With r²SCAN shifted to the HSE06 gap, we obtain for strontium sulphate (SrSO₄) (P2₁/c) a direct-transition absorption onset at α = 1 × 10⁴ cm⁻¹ of 9.10 eV, a calculated energy difference ΔE (absorption onset minus band gap) of 1.08 eV, a direct-transition absorption onset at α = 10 × 10⁴ cm⁻¹ of 9.26 eV, an absorption coefficient at 589 nm from direct transitions of 0.00 per μm and an ideal solar conversion efficiency of a 0.5 micron thick PV cell without phonon-assisted absorption of 0.0 %. With r²SCAN+rVV10, we obtain for C₁₅H₁₅N₃O₃S (P1̄) a distance between the nearest hydrogen and nitrogen atoms of 1.01 Å, a distance between the nearest carbon and hydrogen atoms of 1.08 Å, a distance between the nearest carbon and oxygen atoms of 1.23 Å, a distance between the nearest carbon and nitrogen atoms of 1.34 Å, a nearest-neighbour C–C distance of 1.38 Å and a distance between the nearest oxygen and sulfur atoms of 1.45 Å. With r²SCAN+rVV10, we obtain for SnI₂O₆F₂ (P2₁) a 2p-projected electron count per O site in the occupied bands of 4.9, a centroid of the occupied O 2p PDOS (E_VBM = 0) of -2.12 eV, a 2p-projected electron count per F site in the occupied bands of 5.6 and a centroid of the occupied F 2p PDOS (E_VBM = 0) of -2.97 eV. Calculations on YCsP₂Se₄S₃ (C2) with r²SCAN+rVV10 yield an EFG tensor eigenvalue Vzz for P of 3.37 ×10²¹ V/m² and a quadrupole asymmetry parameter for phosphorus of 0.14. Calculations on Mo₃WSe₄S₄ (P6̄m2) with r²SCAN+rVV10 yield an elastic constant C11 of 214 GPa, an elastic constant C12 of 51.5 GPa, an elastic constant C13 of 10.8 GPa, an elastic constant C33 of 49.0 GPa and an elastic constant C44 of 15.8 GPa. Calculations on AST zeolite SiO2 (Fm-3m) with r²SCAN+SOC yield a valence-band spin splitting Δv of 0.00 meV, a valence-band spin-splitting constant of 0.00 eV Å, a conduction band spin-splitting energy of 0.00 meV and a SOC-induced spin-splitting parameter α (conduction band) of 0.00 eV Å. Calculations on CaCs₃Ge₂Cl₉ (P3̄m1) with r²SCAN+rVV10 yield a formation energy per atom of -1.9 eV per atom. Calculations on Y4MgAl3 (P4/mmm) with r2SCAN yield a G of 40.1 GPa, a Young's modulus of 98.7 GPa, a Poisson's ratio (μ) of 0.23, a mass per unit volume of 3.96 g/cm³, a bulk modulus (K) of 61.1 GPa and a Ranganathan–Ostoja-Starzewski anisotropy index of 2.7. With r2SCAN, we obtain for AgNi₃Hf₈ (P4/mmm) a 5d-projected electron count per Hf site in the occupied bands of 3.1, a mean energy of the filled hafnium 5d states measured from the Fermi level of -1.86 eV, a 3d-projected electron count per Ni site in the occupied bands of 8.8, a mean energy of the filled nickel 3d states measured from the Fermi level of -2.27 eV, a 4d-projected electron count per Ag site in the occupied bands of 9.7 and a mean energy of the filled silver 4d states measured from the Fermi level of -5.41 eV. Calculations on Ti₄CBi₂ (I4/mmm) with r2SCAN yield a K0 of 84 GPa. Calculations on C₃H₅BrN₂O (P2₁/c) with r²SCAN+rVV10 yield an effective mass of electrons of 2.00 m_e. Calculations on GaY₆P₂S₃ (C2/m) with r2SCAN yield an EFG tensor eigenvalue Vzz for Ga of 7.48 ×10²¹ V/m², a quadrupole asymmetry parameter for gallium of 0.28, an abs(CQ) for Ga of 30.9 MHz, a frequency of the uppermost Ga NQR line of 15.7 MHz, an EFG tensor eigenvalue Vzz for P of 0.81 ×10²¹ V/m² and a quadrupole asymmetry parameter for phosphorus of 0.14. With r²SCAN+rVV10, we obtain for PbHgNpBr6 (P-31c) a frequency of the uppermost Br NQR line of 44.2 MHz. Calculations on GaPdAgO₄ (Imma) with r2SCAN yield an average Ag Bader charge of 0.76 e, an average Pd Bader charge of 1.41 e, an average Ga Bader charge of 1.97 e and an average O Bader charge of -1.03 e. Calculations on AgPt₄Mg₅ (P4/mmm) with r2SCAN yield a distance between the nearest magnesium and platinum atoms of 2.70 Å and a distance between the nearest magnesium and silver atoms of 2.92 Å. Calculations on Pt₃CuO₆ (Cmmm) with r²SCAN+U yield a C_abs/V of a small sphere in water (400–700 nm) of 8.2 μm²/μm³ and a C_abs/V of a small sphere in water (700–1350 nm) of 1.8 μm²/μm³.